| compound | case | method | remark | reaction energy per molecule relative to the uncoated surface and gas-phase molecules (negative = favorable) [eV] |
|---|---|---|---|---|
| bare Ir(111) | ordered monolayer of the alkyne C20H38 (R-C≡CH → RCC* + ½ H2, R = octadecyl), 4.49 molecules per nm², 2 per cell | optB88-vdW on rev-vdW-DF2 geometries | not checked against measurements; a thicker slab probably binds a little more strongly | -3.50 |